Simulation summary

1. Si(100)-(2×1), with one OH and one H on each dimer, and every OH on the same side of the row, surface Si atom (bonded to H and 2 Si, and to Cl of the adsorbate; 1.5 Å below the adsorbate-free surface's top heavy atom) beside reacted Cl2 (split into 2 × Cl (on Si)), coverage 0.85 per nm²: PBEsol ΔSCF on r²SCAN+rVV10 geometries (remark: other products may be lower) core-level Si 2p3/2 binding energy (from the vacuum level of the adsorbate-free surface, calibrated to one measured line) 104.72 eV, core-level Si 2p3/2 binding-energy shift (relative to the substrate's own line) 1.01 eV
2. dehydrated a-SiO<sub>2</sub> surface carrying free OH groups (1.4 per nm²) alongside strained, exposed Si atoms, surface Si atom (bonded to 3 O, and to C of the adsorbate; 1.4 Å below the adsorbate-free surface's top heavy atom) beside reacted HfCp2Me2 (split into C11H13Hf (on O) and CH3 (on Si)), coverage 0.69 per nm²: r²SCAN ΔSCF on r²SCAN+rVV10 geometries (remark: its lab check passed, but had no case like this; one small patch, and a learned potential made the glass; the surface is metastable, as it has a lower form; other products may be lower) core-level Si 2p3/2 binding energy (from the vacuum level of the adsorbate-free surface, calibrated to one measured line) 108.42 eV, core-level Si 2p3/2 binding-energy shift (relative to the substrate's own line) -0.39 eV, initial-state part of the Si 2p3/2 shift (relative to the substrate's own line) -0.33 eV, final-state (screening) part of the Si 2p3/2 shift (relative to the substrate's own line) -0.06 eV